DFT results

At the r²SCAN+rVV10 level, a neutral Zn-on-Mg antisite in MgS<sub>5</sub>SeZn<sub>5</sub> in P3m1, #156 (48-atom supercell, elemental reference states) shows a formation energy of 1.29 eV.
At the SevenNet-l3i5 (machine-learned potential) level, a neutral Sn-on-Au antisite (11-fold site) in Au<sub>3</sub>Ca<sub>2</sub>Sn<sub>2</sub> in C2/m, #12 (42-atom supercell, elemental reference states) shows a formation energy of 0.75 eV.